Simulation summary

Crystal & Space group & Case & Theory & Remark & Result \\
\hline
HfZr5C5 & P-1 & neutral N interstitial, 33-atom cell & r2SCAN+SOC & - & average DOS within approximately ±0.4 eV of the Fermi level 0.233 states/eV per atom \\
Mg$_6$Ag$_2$Ga & P$\bar{3}$m1 & - & r2SCAN+SOC & doubtful & average DOS within approximately ±0.4 eV of the Fermi level 0.265 states/eV per atom \\
dihafnium silicide & I4/mcm & ruthenium at the hafnium position (Ru$_\text{Hf}$), 1 in every 16 substituted & OFR2 & - & average DOS within approximately ±0.4 eV of the Fermi level 0.513 states/eV per atom \\
Ir$_3$Ge & I4/mcm & ruthenium at the iridium position (Ru$_\text{Ir}$) (12-fold site), x_Ru = 4.17% & r2SCAN+SOC & - & average DOS within approximately ±0.4 eV of the Fermi level 0.624 states/eV per atom \\
Sc$_3$SiC & Pm$\bar{3}$m & lead at the silicon position (Pb$_\text{Si}$), 1 in every 8 substituted & WC & - & average DOS within approximately ±0.4 eV of the Fermi level 0.434 states/eV per atom \\
RbMnVBr$_6$ & P312 & neutral interstitial hydrogen atom (H$_\text{i}$), supercell size: 27 atoms & LDA & - & average DOS within approximately ±0.4 eV of the Fermi level 0.435 states/eV per atom; spin polarization near E$_F$ 99.98 %; total spin moment per cell 22 μB; largest single-site spin moment (m$_{max}$) 4.549 μB \\
Pt$_2$NiCu$_2$Al$_7$ & Cm & - & HSE12s & - & average DOS within approximately ±0.4 eV of the Fermi level 0.335 states/eV per atom \\
ZrTaSi & P$\bar{6}$2m & - & HISS & - & average DOS within approximately ±0.4 eV of the Fermi level 0.636 states/eV per atom \\